Simulation summary

r²SCAN run on Hf₂CrIn in #123 finished: formation energy = -0.06 eV per atom